Calculated properties

Calculations on Zr4Rh4Sb3As [P-43m] with GAM (remark: doubtful) yield a static dielectric constant of 23.5.
With GGA-PBEsol, we obtain for CsKNa2Te2 [P-3m1] a static dielectric constant of 9.3.
With GGA-PBEsol, we obtain for MgCdZn2Si2O8 [Pm] a static dielectric constant of 14.5.
Calculations on Sr5N2Se2 [C2/m] with GGA-PBEsol (remark: doubtful) yield a static dielectric constant of 19.1.
With GGA-PBEsol, we obtain for MgCuP [F-43m] (remark: doubtful) a static dielectric constant of 18.6.
With GGA-PBEsol, we obtain for SnSi5C6 [R3] a static dielectric constant of 11.3.
With GGA-PBEsol, we obtain for Zr2HfSiO8 [I-4] a static dielectric constant of 21.8.
Calculations on ordered Mg0.5Cd1.5SnO4 [Pm] with GGA-PBEsol (remark: doubtful) yield a static dielectric constant of 14.9.
With GGA-PBEsol, we obtain for ordered BeZn0.5Hg0.5S2 [Pm] a static dielectric constant of 10.6.
With GGA-PBEsol, we obtain for Na2ScSbS4 [P2/m] a static dielectric constant of 25.8.
Calculations on ordered MgS0.8Se0.2 [I4/mmm] with GGA-PBEsol yield a static dielectric constant of 15.8.
With r²SCAN+D3(BJ)-ATM, we obtain for MgZn3Ga2P2N8 [P1] a static dielectric constant of 9.4.